crystal  system  functional  remark  result
near-interface Ge dangling-bond defect (three Ge–Ge back bonds) in the nitrided GeO2/Ge(001) stack  0.9 Å deep in Ge, measured from interface 2  HISS  one site in one model; the same calculation in HSE06 failed its lab check on Si and SiC  trap energy ET − EV for the 0/-1 transition, referenced to the Ge valence band 0.31 eV
unsaturated bond on a Ge atom bonded to three other Ge atoms, close to the interface of Al2O3 on Ge(001)  d = 0.5 Å into Ge, interface 2: lower Ge(001)/Al2O3  HISS  one site in one model; the same calculation in HSE06 failed its lab check on Si and SiC  trap energy ET − EV for the 0/-1 transition, referenced to the Ge valence band 0.36 eV
Ge dangling bond (backed by two Ge and one O) with P in place of the Ge near the interface of HfO2 on Ge(001)  d = 0.3 Å into Ge, interface 2: lower Ge(001)/HfO2  TASK  one site in one model; includes a wider rearrangement of the stack; the same calculation in HSE06 missed its lab check  trap energy ET − EV for the 0/-2 transition, referenced to the Ge valence band 0.52 eV